Calculations on AlH3(N(CH3)3) adsorbed on Al-terminated Al3Ta(110) precovered with 3.6 N(CH3)2 per nm² (1.4 nm² cell) with rev-vdW-DF2 (remark: an adsorbed state may be short-lived) yield a length of the Al–N bond in the adsorbed state of 2.05 Å, a length of the C–N bond in the adsorbed state of 1.48 Å and a length of the Al–H bond in the adsorbed state of 1.61 Å.

With rev-vdW-DF2, we obtain for Al(dmap) adsorbed on Al-terminated θ-CuAl2(001) (dmap: 1-dimethylamino-2-propoxide) a length of the Al–N bond in the adsorbed state of 2.12 Å and a maximum C–N bond distance in the adsorbate of 1.49 Å.